Calculated properties

With PBE0-D3(BJ), we obtain for gaseous [MnI2]2 (remark: a ground state's spin is unsure) a shortest Mn-I distance, centre to ligand of 2.528 Å, a maximum Mn-I distance between the central atom and its ligands of 2.698 Å, an IAO charge on the central Mn of 1.11 e, a central-atom Mn charge from Bader charge analysis of 1.13 e and a distance between the two central atoms of 3.345 Å.